Computed values

Compound & Space group & Case & Theory & Remark & Result \\
\hline
(100) Hf$_2$Rh$_2$Au surface & P4/mbm & 7.4-Å-thick slab & HSE & doubtful: it includes the strain energy of another functional's geometry & surface energy 1.9 J/m2 \\
Sr$_4$IrO$_6$ & R$\bar{3}$c & Ag$_{\mathrm{Ir}}$ defect, 1 out of 4 & GGA-PBEsol & - & net spin moment of the cell 6 μB; largest spin moment on one atom 0.693 μB \\
(10$\bar{1}$0) MoNi$_5$ surface & P$\bar{6}$2m & 15.1-Å-thick slab & r2SCAN+rVV10 & - & density of states within about 0.2 eV of the Fermi level 1.127 states/eV per atom \\
Ca2CuO3 & Immm & - & r2SCAN+D4 & - & density of states within about 0.4 eV of the Fermi level 0.126 states/eV per atom \\
(11$\bar{2}$0) CuSnSb surface & P3m1 & 4.0-Å-thick slab & HSE & doubtful & density of states within about 0.2 eV of the Fermi level 0.438 states/eV per atom \\
AgGa$_3$As$_2$Se$_2$ & P$\bar{4}$m2 & - & PBEsol0 & - & calculated widest gap near the Fermi level 1.502 eV; calculated gap between filled and empty levels 1.502 eV \\
ZrTi$_2$Sn$_2$S$_{10}$ & P3m1 & O$_{\mathrm{i}}^{×}$ defect, pure-element reservoirs, 45-atom supercell & optB88-vdW & doubtful: it includes the strain energy of another functional's geometry & formation energy -1.3 eV \\
Ta2AuAl & I4/mmm & (100) surface, 9.7 Å film & vdW-DF3-opt1 & - & work function 4.4 eV \\